alpha-quartz SiO2 [P3_221, trigonal], F–Al defect pair (F_O–Al_Si), global-minimum configuration found for each charge state; DD-r²SCAN (remark: not checked against measurements); Ω_rel at q = 0 8.6 Å^3; biaxial strain coefficient of the formation energy, (001) plane, tensile strain positive, charge state q = 0 -37 meV/%; rate of change of the formation energy with uniaxial-stress tensile strain along [100], q = 0, lowest value over orientations -29 meV/%; maximum ∂E_form/∂ε over orientations, uniaxial tension along [100] with lateral relaxation, charge state 0 0 meV/%
amorphous InGaZnO_x (In/Ga/Zn molar ratio 1/1/4), O atom (bonded to 1 Ga and 3 Zn; 3.70 Å from the defect) at interstitial H (charge -1; as a hydroxyl; nearest metals Zn at 2.5 Å, Zn at 2.7 Å, Zn at 2.8 Å, Zn at 2.8 Å and Ga at 3.0 Å); r2SCAN meta-GGA (remark: not checked against measurements; a learned potential made the glass; metals trap two of the electrons, and in HSE06 such forms are almost never as stable as charge +1; without the cell's charged background, about 0.2 eV higher per unit of positive charge; with the core hole its sign may differ); initial-state O 1s core-level binding energy shift relative to the O average in the defect-free film -0.04 eV; initial-state contribution to the O 1s binding energy shift, referenced to the same atom with no defect present 0.04 eV
bare Al(111), O atom (bonded to 3 Al of the surface) of reacted Mo(CO)6 (split into C6MoO5 (on Al) and O (on Al)), coverage 0.91 per nm²; r²SCAN on r²SCAN+rVV10 geometries (remark: other products may be lower); Bader atomic charge q(O) in the electronic ground state -1.75 e; O Bader charge (core-hole state, incl. hole charge) -1.06 e; increase in the adsorbate's Bader electron population with the core hole (an overestimate of the charge transfer) 0.37
surface reaction AlI3* → AlI2* + I* on aluminum-terminated Al3Ti(110) precovered with 3.6 CH3CH(CH3)O/nm², 1.4 nm² surface supercell; optB88-vdW//rev-vdW-DF2 (remark: the same calculation in rev-vdW-DF2 missed its lab check on clean surfaces' barriers; the saddle has no imaginary mode on a rigid slab; the layer rearranges into a higher form than its reference, and a lower one may exist); TS energy shift, covered minus clean surface, gas-referenced 1.36 eV
monoclinic Ga2O3, Ga-site Pb (Pb_Ga), Ga site, CN = 6 (O), d_avg = 2.00 Å, M = 0 μB (q = +1), 1 μB (q = 0); r2SCAN meta-GGA (remark: one charge is never the lowest (negative U); the host also self-traps holes; from an extrapolated curve; such barriers missed their lab check, and real ones can be far lower); Marcus-theory energy barrier to hole capture, initial charge 0 0.48 eV
diamond cubic Si [Fd-3m], Au on Si's site next to In on Si's site, charge +1, spin 1/2, about Cs symmetry, nucleus: In with 3 Si at 2.54 to 2.55 Å and 1 Au at 2.73 Å, part of the defect, 4.03 Å from the atom with the most spin; DD-PBE0 on HSE06 geometries; ∫(ρ↑ − ρ↓) dV over the atom's Voronoi cell 0.014 electrons
dissociation of adsorbed CH3CHCHC into adsorbed CH2CHCHC and H on Pt(111); RPBE//rev-vdW-DF2 (remark: the barrier may be too low, as DFT didn't follow the whole path); reaction barrier measured from the adsorbed reactant 0.73 eV
Be-doped SiGe (F-43m, 3.7×10²⁰ cm⁻³, 1.56% of Ge sites substituted), chemically ordered alloy, periodic neutral impurities, r2SCAN lattice of the undoped host, spin-orbit coupling neglected; TASK on r²SCAN geometries (remark: the same calculation in HSE06 missed its lab check); optical m* (undoped host, RBA, same hole density p) 0.293 m_e; ħω_p (unscreened, undoped host in the RBA, equal hole density) 1.86 eV
a free-standing (111) film of 6 cation layers cut from monoclinic (P21/c) ZrO2, bare, doped with 1 Si for Zr per 49 Å² cell, dopants in the second cation layer; r²SCAN+rVV10 (remark: not checked against measurements); average effective coordination number of Si 4.0; mean distance from Si to its bonded neighbours 1.653 Å; mean net atomic charge of Si from Bader analysis 3.20 e; bond-vector change averaged over bonds far from the dopants 0.04 Å
HCl(ad) → Cl(ad) + H(ad) on the Si-terminated NbSi2(10-12) slab pre-dosed with 13.7 O per nm², 1.53 nm² surface supercell; optB88-vdW//rev-vdW-DF2 (remark: the same calculation in rev-vdW-DF2 missed its lab check on clean surfaces' barriers; the surface itself rearranges; the layer rearranges into a lower form than its reference; the layer has a lower arrangement that the search missed; counts from the reactant's rearranged layer; the top may be too high, as its layer is in a higher form than the reactant's; may include a further rebuilding of the surface; a lower path, on which other bonds change too, may exist; no saddle, as the path falls straight to the products); maximum of the proposed path's energy profile (separately adsorbed products set to zero) 2.27 eV
Rh(cod)Cp adsorbed on Rh(211) precovered with 1.1 (Cp) per nm², 1.78 nm² cell, cod: 1,5-cyclooctadiene; RPBE//rev-vdW-DF2 (remark: the same calculation in rev-vdW-DF2 missed its lab check on clean surfaces); formation energy (against Rh(cod)Cp(g)) 1.36 eV; change in adsorption energy relative to the clean surface (positive = weaker binding) 1.18 eV
breaking of the Si-N bond by H2F3⁻(aq) in SiN_x modeled as the cluster Si(NH2)2(OH)-N(SiH3)2, with 3 extra explicit water molecules and 1 M etchant, via an associative route; ωB97M-V/SMD//B3LYP-D4 (remark: this method missed its lab check; the vibrations don't confirm a saddle); electronic energy of transition state 3, where the silicon–fluorine bond forms, relative to infinitely separated reactants -114.7 kJ/mol
hydroxyl-covered (0001) face of alpha-Al2O3 bearing 15.3 bridged OH groups per square nanometre, Co atom (in a molecule with no bond to the surface; bonded to 7 C) of intact adsorbed CoCp(CO)2, at a coverage of 0.73/nm²; r²SCAN ΔSCF on r²SCAN+rVV10 geometries (remark: its lab check passed, but had no case like this; its calibration, in a metal, may not carry over; less sure for a transition metal in a compound); Co 2p3/2 core-level binding energy (CLBE, from the surface's pre-adsorption vacuum level, aligned to one measured peak) 785.77 eV
surface dissociation step SiCl2F2* + * → SiClF2* + Cl* on Si/Ti-terminated Ti5Si3(0001); RPBE//rev-vdW-DF2 (remark: not checked against measurements; the program warned about an electronic state); energy of reaction with all species adsorbed separately -1.73 eV
solid Nb2(OiPr)8(OMe)2, P-1 molecular crystal, 1 f.u. per primitive unit cell, hypothetical packing using the Ta analogue as template; PBE0-D4//rev-vdW-DF2 (remark: the same calculation in rev-vdW-DF2 missed its lab check on differences between like compounds; melting and decomposition are ignored; this method overstates metal-organics' vapor pressures, on average over tenfold; a very soft mode may overstate the entropy and pressure); log10 VP (Pa, 25 °C) -0.7; log10 VP (Pa, 75 °C) 2.3; log10 VP (Pa, 125 °C) 4.5; log10 VP (Pa, 175 °C) 6.3; temperature for a sublimation pressure of 1 Torr 345 K
interstitial Zn in amorphous Y2O3, charge state q = +2, lowest-energy site per supercell, averaged over supercells; r2SCAN meta-GGA (remark: a learned potential made the glass); Bader charge of Zn 1.23 e; total magnetization 0.0 μB
HfO2 [Pca21], N on O's site next to Sr on Hf's site, charge 0, spin 1/2, on the O site with 3 Hf at a mean 2.10 Å, about C1 symmetry, nucleus: Hf with 6 O at 1.99 to 2.25 Å and 1 N at 2.16 Å, 2.16 Å from the atom with the most spin; DD-PBE0 on HSE06 geometries (remark: the electron may be partly the host's own; the isotropic part lacks core polarization); Hf-177 isotropic HFCC -14.3 MHz; axial part (A∥ − A_iso)/2 of the ¹⁷⁷Hf hyperfine tensor -0.45 MHz
amorphous InGaZnO_x (In/Ga/Zn molar ratio 2/3/1), O atom (bonded to 2 Ga and 1 Zn; 2.92 Å from the defect) at interstitial H (charge -1; as H on metal; nearest metals Zn at 1.6 Å, Zn at 1.8 Å, In at 2.6 Å, Ga at 3.1 Å and Ga at 3.4 Å); r2SCAN meta-GGA (remark: not checked against measurements; a learned potential made the glass; usually not the lowest form at this charge; includes a lasting rearrangement of the glass; without the cell's charged background, about 0.2 eV higher per unit of positive charge; with the core hole its sign may differ); initial-state O 1s core-level binding energy shift relative to the O average in the defect-free film 0.04 eV; initial-state contribution to the O 1s binding energy shift, referenced to the same atom with no defect present 0.17 eV
Ga1 N1, Mn–Be defect pair (Mn_Ga–Be_Ga), charge -1, spin 2, about Cs symmetry, nucleus: N with 1 Be at 1.83 Å, 1 Mn at 1.92 Å and 2 Ga at 1.97 Å, 1.92 Å from the atom with the most spin; PBEsol on HSE06 geometries; isotropic hyperfine parameter A_iso of ¹⁴N -1.92 MHz; dipolar hyperfine coupling T of ¹⁴N (A∥ = A_iso + 2T) -1.41 MHz; ∫(ρ↑ − ρ↓) dV over the atom's Voronoi cell -0.004 electrons
heavily vanadium-doped 3C-SiC (F-43m, doping concentration 1.5×10²¹ cm⁻³, 3.12% C-site substitution), periodically repeated neutral impurity with 3m point symmetry, at the pure host's r2SCAN lattice constants, SOC not included; LAK on r²SCAN geometries (remark: not checked against measurements; the valence band edge is ill-defined); calculated mean energy of the minority-spin V d level in the gap (above the valence band edge) 0.880 eV; calculated bottom of the minority-spin V d level in the gap (above the valence band edge) 0.69 eV; calculated top of the minority-spin V d level in the gap (above the valence band edge) 1.01 eV; filling of the minority-spin V d level in the gap 100 %; share on V of the minority-spin V d level in the gap 42 %
gaseous LaH(OiPr)2, name: hydridodiisopropoxolanthanum; ωB97M-V//ωB97X-D3(BJ) (remark: not checked against measurements); IE_v 8.24 eV; adiabatic ionisation energy to the rearranged cation 6.76 eV; EA_vert 0.38 eV; adiabatic electron affinity EA_ad 0.45 eV; vertical photodetachment energy of the anion 0.56 eV
N vacancy near the interface of SiO2 on Si3N4 (model 2), 4.9 Å deep in the a-Si3N4 layer measured from interface 2, bonded to 3 Si; HISS (remark: one site in one model; not converged with the cell's size; the same calculation in HSE06 missed its lab check); Hubbard U of the defect level, U_eff, with q = 0 as the middle charge state -0.77 eV; Hubbard U of the defect level, U_eff, with q = -1 as the middle charge state 2.42 eV; Hubbard U of the defect level, U_eff, with q = -2 as the middle charge state -1.27 eV
Se replacing a dangling-bond N atom whose three back-bonds go to Ga, near the SiO2/Al0.25Ga0.75N interface on the polar faces of Al0.25Ga0.75N, depth 1.1 Å in the Al0.25Ga0.75N, N-polar (000-1) face against SiO2, interface 2; TASK (remark: one site in one model; a metastable level in HSE06; the defect moves or rebonds away from this site; the same calculation in HSE06 missed its lab check); ε(+2/+1) − E_VBM, Al0.25Ga0.75N 0.93 eV; ε(+1/0) − E_VBM, Al0.25Ga0.75N 0.36 eV
a-HfOF2, reaction Hf(NMe2)3* + F* + HNMe2(g) → Hf(NMe2)4* + HF(g) at a top Hf atom (originally bonded to 6 F), surface unit cell of 1.39 nm²; HSE06-D3(BJ)//r²SCAN+rVV10 (remark: not checked against measurements; one site of one small amorphous model); energy change on ligand uptake 1.49 eV